First-principles data

r2SCAN gives B on C's site in 4H-SiC in P63mc (4H polytype, quasi-cubic (k) C site, neutral, 1 unpaired electron) (remark: rough, as its electronic state depends on the k-points) a d(B–Si) to the closest Si atom of 1.92 Å, a 2nd shortest B-Si interatomic distance around B of 1.93 Å, a d(B–Si) for the 3rd nearest Si atom of 1.94 Å and a B–Si distance (4th nearest Si atom) of 1.99 Å.